Simulation summary

When a surface Zn atom (bonded to 4 O, and to O of the adsorbate; 1.1 Å below the adsorbate-free surface's top heavy atom; one of 4 alike) beside reacted HCOOH (split into OH (on Zn) and CHO (on O and Zn)) on hydroxylated (0001) slab of wurtzite ZnO (bridging OH: 5.6 nm⁻²) (coverage 0.92 per nm²) is calculated with r2SCAN ΔSCF on r2SCAN+rVV10 geometries (remark: the slab has an unscreened polarization field; the slab's own field lowers the top's lines by roughly 0.2 eV against the substrate's; other products may be lower), the Zn 2p3/2 binding energy shift relative to the substrate peak is 0.13 eV and the Zn 2p3/2 XPS shift due to initial-state effects, measured from the substrate's own peak is -0.24 eV.
When a Zn atom (in HOZn; bonded to O, and to 2 O of the surface) of the adsorbed product of the step O-ZnEt* + H2O → O-Zn(OH)* + C2H6 (earlier: ZnEt2 binds at O-H and loses Et as C2H6) on rutile SnO2(110) hydroxylated to 4.7 terminal OH and 4.7 bridging OH per nm² (coverage 0.78 per nm²) is calculated with PBEsol ΔSCF on r2SCAN+rVV10 geometries (remark: not checked against measurements; the product may have lower forms), the Zn 2p3/2 binding energy shift with respect to the Zn atom bonded to 2 C in ZnEt2 vapour is -1.05 eV.
When a Zn atom (bonded to 3 Cu of the surface) of the adsorbed product of the step ZnEt* → Zn* + Et* (earlier: ZnEt2 dissociates at its bond to Et) on bare (111)-oriented copper surface (coverage 1.14 per nm²) is calculated with PBEsol ΔSCF on r2SCAN+rVV10 geometries (remark: not checked against measurements; the product may have lower forms), the work-function-corrected Zn 2p3/2 core-level shift relative to Zn bonded to 2 C in gaseous ZnEt2 (adsorbate-free surface Φ added) is -1.95 eV.
When a Zn atom (in C2H5Zn; bonded to C, and to 3 Co of the surface) of the adsorbed product of the step ZnEt2 → ZnEt* + Et* on bare (0001)-oriented cobalt surface (coverage 1.19 per nm²) is calculated with RPBE ΔSCF on r2SCAN+rVV10 geometries (remark: not checked against measurements; the product may have lower forms), the work-function-corrected Zn 2p3/2 core-level shift relative to Zn bonded to 2 C in gaseous ZnEt2 (adsorbate-free surface Φ added) is -2.37 eV.
We ran r2SCAN ΔSCF on r2SCAN+rVV10 geometries on a Zn atom (bonded to 2 C) of intact adsorbed ZnEt2 on fluorinated monoclinic HfO2(-111) surface (18.3 F/nm²) (coverage 0.76 per nm²) (remark: not checked against measurements; the surface is metastable, as it has a lower form; a bond of the surface opens) and found that its Zn 2p3/2 binding energy shift with respect to the Zn atom bonded to 2 C in ZnEt2 vapour is -0.30 eV, its initial-state part of the Zn 2p3/2 shift (relative to Zn bonded to 2 C in gaseous ZnEt2) is 0.69 eV and its final-state (screening) part of the Zn 2p3/2 shift (relative to Zn bonded to 2 C in gaseous ZnEt2) is -0.99 eV.